crystal  case  functional  remark  result
SiF₃CH₃/W(110) adsorption system  -  r²SCAN+rVV10//rev-vdW-DF2  the same calculation in rev-vdW-DF2 missed its lab check  chemisorption or physisorption energy (negative if bound) -0.44 eV; E_form using CH₄, SiH₄, HF and H₂ gases as references -4.56 eV
SiH₃Cl-adsorbed α-quartz SiO₂ (0001) surface, 9.7 geminal silanol groups/nm²  undissociated, 0.70 molecules/nm²  r²SCAN+rVV10 in VASP  this method missed its lab check  E_slab+ads − E_slab − E_ads,free -0.32 eV
SOCl2 adsorbed on Ru(0001), with a full layer of H in fcc hollows  coverage 0.99 per nm², intact  vdW-DF2  not checked against measurements  E_slab+ads − E_slab − E_ads,free -0.35 eV
HI_ad on the Si termination of tetragonal MoSi₂(112) already bearing O adatoms at an areal density of 14.5 nm⁻²  A = 1.24 nm²  RPBE//rev-vdW-DF2  the same calculation in rev-vdW-DF2 missed its lab check on clean surfaces; the surface itself rearranges; the layer has a lower arrangement that the search missed; may include a further rebuilding of the surface  chemisorption or physisorption energy (negative if bound) -0.18 eV